{"compound": "Li₂O (110)", "space_group": "No. 136", "system": "12.1 Å thick film", "method": "HISS", "remark": "doubtful: it includes the strain energy of another functional's geometry", "E_surf [J m-2]": 0.73}
{"compound": "Ti5Al11", "space_group": "P4mm", "system": "neutral Al vacancy (site 5 of 7), 32-atom cell, Ti-rich", "method": "TM", "remark": "doubtful: it includes the strain energy of another functional's geometry", "formation energy E_f [eV]": 2.13}
{"compound": "GdSI", "system": "Cl_S defect in a sheet, 1-in-12 replacement", "method": "hybrid DFT (HSE06)", "calculated width of the largest electronic gap close to E_F [eV]": 3.270, "total spin moment m_s of the cell [Bohr magnetons]": 85, "largest local spin magnetic moment μ_spin [Bohr magnetons]": 7.059}
{"compound": "Cu₂ZnAlTe₄", "space_group": "No. 42", "method": "MN12-SX", "electronic density of states near the Fermi level (within about 0.4 eV) [states/eV per atom]": 0.329}
{"compound": "ordered In₀.₇₅Ga₀.₂₅As", "space_group": "No. 38", "method": "r2SCAN+D3(BJ)", "remark": "doubtful: it includes the strain energy of another functional's geometry", "E_f [eV atom⁻¹]": -0.29}
{"compound": "ScHfN", "space_group": "No. 156", "method": "optB88-vdW", "remark": "doubtful: it includes the strain energy of another functional's geometry", "E_f [eV atom⁻¹]": -1.40}
{"compound": "Ti₄AuC₂Sb", "space_group": "No. 187", "system": "Au_Sb× defect, 32 atoms per supercell", "method": "HISS", "electronic density of states near the Fermi level (within about 0.4 eV) [states/eV per atom]": 0.413}
{"compound": "Ti₂PdPt", "space_group": "No. 12", "method": "EAM (force field)", "speed of sound (shear waves, polycrystal) [km/s]": 1.862, "Debye temperature Θ_D from the average sound velocity [K]": 246.8}